{"formula": "S for Si in the film (site 1, with 2 Ti and 4 Si as neighbours) at a contact of amorphous Ti0.50Si0.50 on Si, wide sample 4", "xc": "a tunnelling model on HSE06+SOC", "log10 of the contact resistivity in Ω cm²": -9.18}